Calculated properties

When the (010) surface plane of Hf₃PTe₃ (space group P2₁/m, #11) (d_slab = 9.6 Å) is calculated with r2SCAN+SOC, the work function is 4.20 eV.

We ran PET-MAD-S 1.6 (machine-learned potential) on the (001) surface plane of Hf₄VC₅ (space group I4/mmm, #139) (d_slab = 11.2 Å) and found that its surface energy is 1.83 J/m².

When the (001) surface of CsHg2GaTe4 (space group I222) (14.1 Å film) is calculated with r2SCAN, the surface energy is 0.12 J/m².

We ran HSEsol on an atomically thin sheet of ZrSe₂Br₂ (space group P1̄, #2) (1 layer thick) and found that its electron affinity is 4.22 eV.